{"compound": "clean (110) facet of W", "system": "reaction MoOF4 → MoF4* + O* at a full inhibitor layer of butanethiol (bound by BuSH → C4H9S* + ½ H2; 6.1 per nm²), less one molecule per cell,, supercell area of 1.48 nm²", "method": "r²SCAN+rVV10", "remark": "the reference layer relaxed to a lower form", "reacting Mo-O distance at the transition state [Å]": 2.65, "reacting Mo-W distance at the transition state [Å]": 3.10, "reacting O-W distance at the transition state [Å]": 2.02}